Computed values

amorphous In-Ga-Zn oxide (In:Ga:Zn = 1:2:1), In atom (bonded to 5 O at 2.08 to 2.27 Å), defect-free, quenched sample 1 by LAK on r2SCAN geometries (remark: such values missed their lab check, which had only other elements; a learned potential made the glass) → quadrupole coupling C_Q of ¹¹⁵In -161 MHz
wurtzite-type Al0.67Sc0.33N with yttrium substituted on 16.7% of the cation sites, fully relaxed, single Al24Sc16Y8N48 SQS, single domain by DFT (PBEsol) (remark: not checked against measurements) → piezoelectric constant e33 3.20 C/m², piezoelectric constant e31 -0.85 C/m², piezoelectric constant e15 -0.23 C/m², piezoelectric constant e31,f of a clamped film -3.66 C/m²
free-standing GeO2(101) thin film (rutile, P42/mnm, 6 cation layers), +2% equibiaxial strain, adsorbate-free by r2SCAN+rVV10 (remark: not checked against measurements) → mean cation Bader charge in cation layer 1 (counted from the surface, mean of both faces) 2.45 e, mean cation Bader charge in cation layer 2 (counted from the surface, mean of both faces) 2.56 e, mean cation Bader charge in cation layer 3 (counted from the surface, mean of both faces) 2.57 e
a-Al2O3, one H2 molecule, one amorphous cell, at its Al4O4 ring bottleneck, nearest atom 1.88 Å from the center in the gas-free matrix, minimum penetrant–matrix distance H–O 1.99 Å by PBE0-D3(BJ) on r2SCAN+rVV10 geometries (remark: not checked against measurements; a learned potential made the glass) → barrier to permeation (highest point of the easiest path through the glass, relative to the free gas) 1.92 eV, barrier to diffusion (highest point of the easiest path through the glass, relative to the lowest site) 1.79 eV
amorphous In2O3, O atom (neighbours In at 2.06 Å (which has 5 O), In at 2.17 Å (5 O), In at 2.23 Å (5 O), In at 2.45 Å (6 O)), defect-free, melt-quenched sample 2 by HSE06 ΔSCF on r2SCAN geometries (remark: not checked against measurements; a learned potential made the glass) → core-level O 1s binding-energy shift (relative to its element's mean in the defect-free film) 0.22 eV
Si-terminated TiSi(210) (unit cell with b < c < a) with an adsorbed layer of CH3O, slab area 0.97 × 10⁻¹⁴ cm² per cell by RPBE//rev-vdW-DF2 (remark: not checked against measurements) → mean formation energy per adsorbate (1.0 per nm², against CH4(g), H2O(g) and H2(g)) 0.44 eV, mean formation energy per adsorbate (2.1 per nm², against CH4(g), H2O(g) and H2(g)) 0.43 eV, mean formation energy per adsorbate (3.1 per nm², against CH4(g), H2O(g) and H2(g)) 0.47 eV, mean formation energy per adsorbate (4.1 per nm², against CH4(g), H2O(g) and H2(g)) 0.49 eV, mean formation energy per adsorbate (6.2 per nm², against CH4(g), H2O(g) and H2(g)) 0.81 eV, mean formation energy per adsorbate (8.2 per nm², against CH4(g), H2O(g) and H2(g)) 1.06 eV
gaseous CH3CH(CH3)NCHCH3, 10 Pa in 100 Pa N2 by unimolecular rate theory on ωB97M(2)//PBE0-D3(BJ) (remark: the same calculation in ωB97M-V missed its lab check on main-group rates; faster routes may be missing) → log10 of an upper bound on the total one-step unimolecular decomposition rate in s⁻¹ (100 °C) -24.5, log10 of an upper bound on the total one-step unimolecular decomposition rate in s⁻¹ (200 °C) -15.0, log10 of an upper bound on the total one-step unimolecular decomposition rate in s⁻¹ (300 °C) -8.8, log10 of an upper bound on the total one-step unimolecular decomposition rate in s⁻¹ (400 °C) -4.5, temperature at which an upper bound on the total one-step unimolecular decomposition rate reaches 0.01 s⁻¹ 475 °C
H-terminated Si(100)-(2×1) (one H per dimer atom), C atom (in C5H13AlO; bonded to 3 H and C; one of 2 alike) of reacted AlMe2(OiPr) (inserted into a surface Si-Si bond), 0.85 nm⁻² coverage by r2SCAN+rVV10 (remark: other products may be lower) → bond length C-H 1.09 Å, bond length C-C 1.51 Å, height above the adsorbate-free surface's top heavy atom 2.9 Å